Simulation summary

Crystal, Space group, Case, Functional, Result
CrMoN4, Pmmn, temperature: 300, DFT-r2SCAN, "largest eigenvalue of κ_lat (r2SCAN, phonon BTE, T = 300 K) 111.69 W m⁻¹ K⁻¹; isotopically pure average lattice thermal conductivity at room temperature (r2SCAN, BTE) 119.56 W m⁻¹ K⁻¹; r2SCAN BTE 4ph share of heat-carrying phonon scattering at room temperature 0.5 %; phonon mean free path at 50% cumulative lattice thermal conductivity at room temperature (BTE, r2SCAN) 211.8 nm; r2SCAN phonon thermal conductivity in the a direction at room temperature from Boltzmann transport theory 104.99 W m⁻¹ K⁻¹; b-axis lattice thermal conductivity at room temperature from the Boltzmann transport equation with r2SCAN 111.69 W m⁻¹ K⁻¹"
AlC₂P, I4̄2d, "temperature: 300, grain: 20", DFT-r2SCAN, "largest eigenvalue of κ_lat (r2SCAN, phonon BTE, T = 300 K) 239.89 W m⁻¹ K⁻¹; isotopically pure average lattice thermal conductivity at room temperature (r2SCAN, BTE) 233.87 W m⁻¹ K⁻¹; r2SCAN BTE 4ph share of heat-carrying phonon scattering at room temperature 1.0 %; phonon mean free path at 50% cumulative lattice thermal conductivity at room temperature (BTE, r2SCAN) 348.8 nm; r2SCAN phonon thermal conductivity in the a direction at room temperature from Boltzmann transport theory 239.89 W m⁻¹ K⁻¹; b-axis lattice thermal conductivity at room temperature from the Boltzmann transport equation with r2SCAN 239.89 W m⁻¹ K⁻¹"
HgAsP, C222₁, temperature: 300, r2SCAN+rVV10, "largest eigenvalue of κ_lat (r2SCAN, phonon BTE, T = 300 K) 1.49 W m⁻¹ K⁻¹; isotopically pure average lattice thermal conductivity at room temperature (r2SCAN, BTE) 1.32 W m⁻¹ K⁻¹; r2SCAN BTE 4ph share of heat-carrying phonon scattering at room temperature 19.4 %; phonon mean free path at 50% cumulative lattice thermal conductivity at room temperature (BTE, r2SCAN) 25.5 nm; r2SCAN phonon thermal conductivity in the a direction at room temperature from Boltzmann transport theory 1.26 W m⁻¹ K⁻¹; b-axis lattice thermal conductivity at room temperature from the Boltzmann transport equation with r2SCAN 1.20 W m⁻¹ K⁻¹"
ZnBeO2, I-42d, temperature: 300, DFT-r2SCAN, "largest eigenvalue of κ_lat (r2SCAN, phonon BTE, T = 300 K) 28.39 W m⁻¹ K⁻¹; isotopically pure average lattice thermal conductivity at room temperature (r2SCAN, BTE) 28.28 W m⁻¹ K⁻¹; r2SCAN BTE 4ph share of heat-carrying phonon scattering at room temperature 4.3 %; phonon mean free path at 50% cumulative lattice thermal conductivity at room temperature (BTE, r2SCAN) 165.3 nm; r2SCAN phonon thermal conductivity in the a direction at room temperature from Boltzmann transport theory 28.39 W m⁻¹ K⁻¹; b-axis lattice thermal conductivity at room temperature from the Boltzmann transport equation with r2SCAN 28.39 W m⁻¹ K⁻¹"
intermetallic BaMg₂Bi₂, P3̄m1, temperature: 300, r2SCAN+rVV10, "largest eigenvalue of κ_lat (r2SCAN, phonon BTE, T = 300 K) 7.39 W m⁻¹ K⁻¹; isotopically pure average lattice thermal conductivity at room temperature (r2SCAN, BTE) 7.26 W m⁻¹ K⁻¹; r2SCAN BTE 4ph share of heat-carrying phonon scattering at room temperature 20.0 %; phonon mean free path at 50% cumulative lattice thermal conductivity at room temperature (BTE, r2SCAN) 45.9 nm; r2SCAN phonon thermal conductivity in the a direction at room temperature from Boltzmann transport theory 7.39 W m⁻¹ K⁻¹; b-axis lattice thermal conductivity at room temperature from the Boltzmann transport equation with r2SCAN 7.39 W m⁻¹ K⁻¹"
ordered Ge₀.₅Si₀.₅O₂, Cmmm, "temperature: 300, grain: 20", DFT-r2SCAN, "largest eigenvalue of κ_lat (r2SCAN, phonon BTE, T = 300 K) 68.59 W m⁻¹ K⁻¹; isotopically pure average lattice thermal conductivity at room temperature (r2SCAN, BTE) 54.97 W m⁻¹ K⁻¹; r2SCAN BTE 4ph share of heat-carrying phonon scattering at room temperature 2.3 %; phonon mean free path at 50% cumulative lattice thermal conductivity at room temperature (BTE, r2SCAN) 64.1 nm; r2SCAN phonon thermal conductivity in the a direction at room temperature from Boltzmann transport theory 48.31 W m⁻¹ K⁻¹; b-axis lattice thermal conductivity at room temperature from the Boltzmann transport equation with r2SCAN 40.84 W m⁻¹ K⁻¹"
fergusonite LaNbO₄, C2/c, -, DFT-r2SCAN, "largest eigenvalue of κ_lat (r2SCAN, phonon BTE, T = 300 K) 3.22 W m⁻¹ K⁻¹"
wurtzite BeSe, -, temperature: 300, DFT-r2SCAN, "largest eigenvalue of κ_lat (r2SCAN, phonon BTE, T = 300 K) 81.60 W m⁻¹ K⁻¹; isotopically pure average lattice thermal conductivity at room temperature (r2SCAN, BTE) 188.76 W m⁻¹ K⁻¹; r2SCAN BTE 4ph share of heat-carrying phonon scattering at room temperature 7.3 %; phonon mean free path at 50% cumulative lattice thermal conductivity at room temperature (BTE, r2SCAN) 115.8 nm; r2SCAN phonon thermal conductivity in the a direction at room temperature from Boltzmann transport theory 81.60 W m⁻¹ K⁻¹; b-axis lattice thermal conductivity at room temperature from the Boltzmann transport equation with r2SCAN 81.60 W m⁻¹ K⁻¹"